[r2SCAN+rVV10] free-standing (01-11) film of hexagonal La2O3, space group P-3m1, 6 cation layers thick, indexed with a = 3.9 Å, b = 3.9 Å, c = 6.1 Å, (2×1) slab, each surface with 8 adsorbed H2O per 55 Å² (remark: not checked against measurements): mean cation–anion bond length in cation layer 1 (numbered from the surface, average of the two faces) = 2.502 Å, mean cation–anion bond length in cation layer 2 (numbered from the surface, average of the two faces) = 2.447 Å, mean cation–anion bond length in cation layer 3 (numbered from the surface, average of the two faces) = 2.453 Å